## pristine NiAl(110), Cl atom (bonded to In) of intact adsorbed InCl3, surface coverage 1.08 nm⁻²
r2SCAN+rVV10 results
bond length Cl-In: 2.32 Å
height above the adsorbate-free surface's top heavy atom: 4.3 Å

## Si(100)-(2×1) with two H atoms per dimer, one at each end, Cl atom (bonded to In; one of 3 alike) of intact adsorbed InCl3, surface coverage 0.85 nm⁻²
r2SCAN+rVV10 results
remark: at best metastable, as a reacted form is lower
bond length Cl-In: 2.33 Å
height above the adsorbate-free surface's top heavy atom: 2.3 Å